{"compound": "low-density amorphous InGaZnO4 (5.24 g/cm³)", "system": "O atom (bonded to 1 Ga and 2 Zn; 2.85 Å from the defect) at interstitial H (charge -1; as a hydroxyl; nearest metals Zn at 2.4 Å, Zn at 2.4 Å, Ga at 2.7 Å, In at 3.0 Å and Zn at 3.4 Å)", "method": "HSE06 on r2SCAN geometries", "remark": "such values missed their lab check; a learned potential made the glass; metals trap two of the electrons, and in HSE06 such forms are almost never as stable as charge +1; includes a lasting rearrangement of the glass", "NQCC C_Q for ¹⁷O [MHz]": 5.52}
{"compound": "amorphous oxide with a metal composition of In:Ga:Zn = 2:1:1", "system": "O atom (bonded to 2 In and 2 Ga at 1.92 to 2.19 Å), melt-quench model no. 2, without defects", "method": "LAK on r2SCAN geometries", "remark": "such values missed their lab check; a learned potential made the glass", "NQCC C_Q for ¹⁷O [MHz]": -2.47}
{"compound": "amorphous oxide with a metal composition of In:Ga:Zn = 2:2:1", "system": "O atom (bonded to 1 In and 2 Ga at 1.87 to 2.14 Å), melt-quench model no. 3, without defects", "method": "HSE06 on r2SCAN geometries", "remark": "such values missed their lab check; a learned potential made the glass", "NQCC C_Q for ¹⁷O [MHz]": 5.48}
{"compound": "amorphous oxide with a metal composition of In:Ga:Zn = 1:3:2", "system": "O atom (bonded to 1 In, 1 Ga and 1 Zn at 1.83 to 2.04 Å), melt-quench model no. 5, without defects", "method": "DFT (r2SCAN)", "remark": "such values missed their lab check; a learned potential made the glass", "NQCC C_Q for ¹⁷O [MHz]": -4.60, "η (EFG)": 0.85}
{"compound": "amorphous Ga-Zn oxide (Ga:Zn = 1:5)", "system": "O atom (bonded to 1 Ga and 3 Zn at 1.89 to 2.06 Å), defect-free, quenched sample 2", "method": "r2SCAN with semicore states", "remark": "such values missed their lab check; a learned potential made the glass", "NQCC C_Q for ¹⁷O [MHz]": 2.21}
{"compound": "amorphous In-Ga-Zn oxide (In:Ga:Zn = 1:3:6)", "system": "O atom (bonded to 1 In and 3 Zn; 3.42 Å from the defect) at an O vacancy (charge +2; the missing O was bonded to 1 Ga and 3 Zn; nearest metals Ga at 2.1 Å, Zn at 2.4 Å, Zn at 2.4 Å, Zn at 2.6 Å and Zn at 2.9 Å)", "method": "LAK on r2SCAN geometries", "remark": "such values missed their lab check; a learned potential made the glass; includes a lasting rearrangement of the glass", "NQCC C_Q for ¹⁷O [MHz]": -0.93}
{"compound": "amorphous In-Ga-Zn oxide (In:Ga:Zn = 4:1:1)", "system": "O atom (bonded to 3 In; 2.88 Å from the defect) at interstitial H (charge -1; as a hydroxyl; nearest metals Zn at 2.5 Å, In at 2.8 Å, In at 2.8 Å, Ga at 3.0 Å and Ga at 3.1 Å)", "method": "DFT (r2SCAN)", "remark": "such values missed their lab check; a learned potential made the glass; it may ionize in a larger cell; metals trap two of the electrons, and in HSE06 such forms are almost never as stable as charge +1", "NQCC C_Q for ¹⁷O [MHz]": 5.46, "η (EFG)": 0.35}
{"compound": "amorphous oxide with a metal composition of In:Ga:Zn = 5:1:3", "system": "O atom (bonded to 2 In and 2 Zn; to 2 In and 1 Zn without the defect; 3.08 Å from the defect) at interstitial H (charge +1; as a hydroxyl; nearest metals Zn at 2.6 Å, In at 2.8 Å, Zn at 2.8 Å, In at 2.9 Å and Ga at 3.0 Å)", "method": "DFT (r2SCAN)", "remark": "such values missed their lab check; a learned potential made the glass; includes a lasting rearrangement of the glass", "NQCC C_Q for ¹⁷O [MHz]": -3.21, "η (EFG)": 0.86}
{"compound": "amorphous In-Ga oxide (In:Ga = 3:1)", "system": "O atom (bonded to 4 In at 2.14 to 2.30 Å), defect-free, quenched sample 2", "method": "DFT (r2SCAN)", "remark": "such values missed their lab check; a learned potential made the glass", "NQCC C_Q for ¹⁷O [MHz]": 2.40, "η (EFG)": 0.89}
{"compound": "amorphous oxide with a metal composition of In:Ga:Zn = 4:2:3", "system": "O atom (of a hydroxyl; neighbours In at 2.13 Å (which has 5 O), Zn at 2.16 Å (4 O), In at 2.22 Å (5 O); H at 0.976 Å; 0.98 Å from the defect) at interstitial H (charge +1; as a hydroxyl; nearest metals In at 2.6 Å, In at 2.7 Å, Zn at 2.9 Å, In at 3.2 Å and In at 3.3 Å)", "method": "DFT (r2SCAN)", "remark": "such values missed their lab check; a learned potential made the glass", "NQCC C_Q for ¹⁷O [MHz]": -5.93, "η (EFG)": 0.40}
{"compound": "amorphous oxide with a metal composition of In:Ga:Zn = 3:1:2", "system": "O atom (bonded to 3 In and 1 Zn; 2.43 Å from the defect) at interstitial H (charge -1; as H on metal; nearest metals In at 1.8 Å, In at 2.0 Å, In at 2.8 Å, In at 3.0 Å and In at 3.4 Å)", "method": "LAK on r2SCAN geometries", "remark": "such values missed their lab check; a learned potential made the glass; usually not the lowest form at this charge; includes a lasting rearrangement of the glass", "NQCC C_Q for ¹⁷O [MHz]": -1.37}
{"compound": "amorphous oxide with a metal composition of In:Ga:Zn = 1:1:4", "system": "O atom (bonded to 1 In and 3 Zn at 1.93 to 2.13 Å), melt-quench model no. 2, without defects", "method": "LAK on r2SCAN geometries", "remark": "such values missed their lab check; a learned potential made the glass", "NQCC C_Q for ¹⁷O [MHz]": 2.46}
{"compound": "amorphous Ga-Zn-O with Ga:Zn = 1:2", "system": "O atom (bonded to 2 Ga and 1 Zn; 2.74 Å from the defect) at interstitial H (charge -1; as H on metal; nearest metals Zn at 1.6 Å, Zn at 1.8 Å, Zn at 2.8 Å, Zn at 3.2 Å and Ga at 3.3 Å)", "method": "DFT (r2SCAN)", "remark": "such values missed their lab check; a learned potential made the glass; usually not the lowest form at this charge; includes a lasting rearrangement of the glass", "NQCC C_Q for ¹⁷O [MHz]": 4.93, "η (EFG)": 0.69}
{"compound": "amorphous In-Ga-Zn oxide (In:Ga:Zn = 1:2:1)", "system": "O atom (bonded to 1 In, 1 Ga and 2 Zn; to 1 Ga and 2 Zn without the defect; 3.64 Å from the defect) at interstitial H (charge +1; as a hydroxyl; nearest metals Zn at 2.4 Å, In at 2.6 Å, In at 2.6 Å, Ga at 2.9 Å and Ga at 3.0 Å)", "method": "HSE06 on r2SCAN geometries", "remark": "such values missed their lab check; a learned potential made the glass", "NQCC C_Q for ¹⁷O [MHz]": 3.84}
{"compound": "amorphous oxide with a metal composition of In:Ga:Zn = 3:1:1", "system": "O atom (bonded to 2 In, 1 Ga and 1 Zn; 2.90 Å from the defect) at an O vacancy (charge +2; the missing O was bonded to 2 In, 1 Ga and 1 Zn; nearest metals Zn at 2.1 Å, In at 2.4 Å, Ga at 2.5 Å, In at 2.7 Å and Zn at 3.3 Å)", "method": "HSE06 on r2SCAN geometries", "remark": "such values missed their lab check; a learned potential made the glass; includes a lasting rearrangement of the glass", "NQCC C_Q for ¹⁷O [MHz]": 3.42}